{"formula": "zirconium chloride (ZrCl3)", "sg": "P63/mcm, #193", "case": "point defect Sn_Zr, 1-in-6 replacement", "xc": "r2SCAN+D3(BJ)", "lattice parameter a [Å]": 6.294, "cell length c [Å]": 6.362, "mean distance between the dopant and its 6 nearest neighbours [Å]": 2.855, "change in average atomic volume [%]": 4.202}
{"formula": "Ga1 In5 Se3 Te3", "sg": "Cm, #8", "xc": "r2SCAN+D3(BJ)", "lattice parameter a [Å]": 7.163, "b-axis length [Å]": 12.34, "cell length c [Å]": 8.964, "density ρ [g/cm^3]": 5.471, "nearest-neighbor distance averaged over all atoms [Å]": 2.637, "conventional-cell β [deg]": 104.4}